DFT results

ordered In₀.₆Al₀.₄As₀.₂Sb₀.₈ (R3m) by PBEsol0+SOC -> computed minimum vertical band gap 0.661 eV
Y3Zn2Si (P4/mmm), on the lattice of Y3Zn2Ga by r2SCAN -> average distance from each atom to its closest neighbor 3.054 angstrom, mean distance between the silicon site and the 8 closest atoms 3.070 angstrom